According to r²SCAN, an O atom (bonded to 4 Zn at 1.94 to 2.08 Å) in amorphous ternary oxide containing indium and zinc in a mole ratio of 1 to 2 (quenched structure 4, no defects) (remark: such values missed their lab check; a learned potential made the glass) has an electric quadrupole coupling constant C_Q of the O-17 nucleus of 2.35 MHz and an asymmetry parameter η of the electric field gradient tensor of 0.14.
At the HSE06 on r2SCAN geometries level, an O atom (bonded to 3 Ga at 1.83 to 2.12 Å) in amorphous ternary oxide containing indium and gallium in a mole ratio of 1 to 5 (quenched structure 3, no defects) (remark: such values missed their lab check; a learned potential made the glass) shows an electric quadrupole coupling constant C_Q of the O-17 nucleus of 4.79 MHz.
At the HSE06 on r2SCAN geometries level, an O atom (bonded to 4 In; 3.78 Å from the defect) at an O vacancy holding one H (charge -1; as H on metal; the missing O was bonded to 1 In and 2 Zn; nearest metals Zn at 1.2 Å, In at 1.8 Å, Zn at 2.0 Å, Zn at 3.2 Å and Zn at 3.3 Å) in a-In–Ga–Zn–O with cation ratio In:Ga:Zn = 2:1:3 (remark: such values missed their lab check; a learned potential made the glass; it may ionize in a larger cell; metals trap two of the electrons, and in HSE06 such forms are almost never as stable as charge +1) shows an electric quadrupole coupling constant C_Q of the O-17 nucleus of -3.46 MHz.
At the LAK on r2SCAN geometries level, an O atom (bonded to 2 Ga and 2 Zn; 2.76 Å from the defect) at interstitial H (charge -1; as a hydroxyl; nearest metals Ga at 2.4 Å, Zn at 2.7 Å, Ga at 2.8 Å, Ga at 3.0 Å and Ga at 3.0 Å) in amorphous ternary oxide containing gallium and zinc in a mole ratio of 2 to 1 (remark: such values missed their lab check; a learned potential made the glass; metals trap two of the electrons) shows an electric quadrupole coupling constant C_Q of the O-17 nucleus of -2.98 MHz.
At the HSE06 on r2SCAN geometries level, an O atom (bonded to 3 In; 3.13 Å from the defect) at an O vacancy holding one H (charge -1; as H on metal; the missing O was bonded to 3 In; nearest metals In at 1.9 Å, In at 2.0 Å, In at 3.4 Å, In at 3.5 Å and Zn at 3.5 Å) in amorphous ternary oxide containing indium and zinc in a mole ratio of 5 to 1 (remark: such values missed their lab check; a learned potential made the glass; it may ionize in a larger cell; metals trap two of the electrons, and in HSE06 such forms are almost never as stable as charge +1) shows an electric quadrupole coupling constant C_Q of the O-17 nucleus of 5.34 MHz.
At the r²SCAN level, an O atom (bonded to 1 Ga and 2 Zn; 3.36 Å from the defect) at interstitial H (charge -1; as H on metal; nearest metals Zn at 1.6 Å, Zn at 2.0 Å, Zn at 3.2 Å, Ga at 3.2 Å and Zn at 3.5 Å) in amorphous ternary oxide containing gallium and zinc in a mole ratio of 1 to 1 (remark: such values missed their lab check; a learned potential made the glass; usually not the lowest form at this charge; the sign means little, as η is near 1) shows an electric quadrupole coupling constant C_Q of the O-17 nucleus of 4.71 MHz and an asymmetry parameter η of the electric field gradient tensor of 0.96.
At the HSE06 on r2SCAN geometries level, an O atom (of a hydroxyl; neighbours Ga at 1.87 Å (which has 4 O), In at 2.18 Å (6 O); H at 1.028 Å; 1.03 Å from the defect) at interstitial H (charge +1; as a hydroxyl; nearest metals Ga at 2.3 Å, Zn at 2.5 Å, Ga at 2.7 Å, In at 2.7 Å and Ga at 3.0 Å) in amorphous In-Ga-Zn oxide (In:Ga:Zn = 3:2:1) (remark: such values missed their lab check; a learned potential made the glass) shows an electric quadrupole coupling constant C_Q of the O-17 nucleus of 5.08 MHz and an asymmetry parameter η of the electric field gradient tensor of 0.26.
According to LAK on r2SCAN geometries, an O atom (bonded to 1 In and 2 Ga; 2.97 Å from the defect) at an O vacancy (charge 0; the missing O was bonded to 2 In and 1 Ga; nearest metals In at 1.6 Å, Ga at 1.8 Å, In at 2.7 Å, Ga at 3.0 Å and Ga at 3.3 Å) in amorphous ternary oxide containing indium and gallium in a mole ratio of 1 to 2 (remark: such values missed their lab check; a learned potential made the glass) has an electric quadrupole coupling constant C_Q of the O-17 nucleus of 5.41 MHz.
At the LAK on r2SCAN geometries level, an O atom (bonded to 1 In and 2 Ga; 3.89 Å from the defect) at interstitial H (charge +1; as a hydroxyl; nearest metals Zn at 2.2 Å, Zn at 2.6 Å, Ga at 2.7 Å, Ga at 2.8 Å and In at 2.9 Å) in a-In–Ga–Zn–O with cation ratio In:Ga:Zn = 1:2:1 (remark: such values missed their lab check; a learned potential made the glass) shows an electric quadrupole coupling constant C_Q of the O-17 nucleus of 5.59 MHz.
According to HSE06 on r2SCAN geometries, an O atom (bonded to 1 In, 1 Ga and 1 Zn at 1.79 to 2.20 Å) in a-In–Ga–Zn–O with cation ratio In:Ga:Zn = 5:1:3 (quenched structure 5, no defects) (remark: such values missed their lab check; a learned potential made the glass) has an electric quadrupole coupling constant C_Q of the O-17 nucleus of -5.24 MHz.
According to r²SCAN, an O atom (bonded to 2 In and 2 Zn; 3.39 Å from the defect) at interstitial H (charge +1; as a hydroxyl; nearest metals In at 2.6 Å, In at 2.7 Å, In at 3.0 Å, In at 3.1 Å and In at 3.1 Å) in amorphous ternary oxide containing indium and zinc in a mole ratio of 2 to 1 (remark: such values missed their lab check; a learned potential made the glass; includes a lasting rearrangement of the glass; the sign means little, as η is near 1) has an electric quadrupole coupling constant C_Q of the O-17 nucleus of -2.45 MHz and an asymmetry parameter η of the electric field gradient tensor of 0.94.
According to r²SCAN, an O atom (bonded to 3 In; 2.62 Å from the defect) at an O vacancy holding one H (charge -1; as H on metal; the missing O was bonded to 3 In and 1 Zn; nearest metals In at 1.8 Å, In at 2.2 Å, Zn at 2.2 Å, In at 2.3 Å and Zn at 3.7 Å) in a-In–Ga–Zn–O with cation ratio In:Ga:Zn = 2:1:2 (remark: such values missed their lab check; a learned potential made the glass; it may ionize in a larger cell; metals trap two of the electrons, and in HSE06 such forms are almost never as stable as charge +1) has an electric quadrupole coupling constant C_Q of the O-17 nucleus of 3.65 MHz and an asymmetry parameter η of the electric field gradient tensor of 0.23.